Calculated properties

Compound & Symmetry & Case & Functional & Result \\
\hline
BaCoFeAs$_2$ & I$\bar{4}$m2 & under biaxial strain of -1% in the (001) plane & DFT-PBEsol & lattice strain perpendicular to the (001) planes 1.090 % \\
TiCl$_2$ & P$\bar{3}$m1 & - & LDA+U & mean density of states in a window of roughly ±0.2 eV centred on E$_F$ 0.619 states/eV per atom; average band velocity magnitude at E$_F$ 2.828 10⁵ m/s; maximum site-projected spin moment 0.000 μB \\